fcc Rh(111) with 8.0 C atoms per nm², deposited at random and annealed, mean of 2 samples, 100 Å² surface cell by DFT-r2SCAN => mean Rh-C bond length between added atoms and substrate 1.95 Å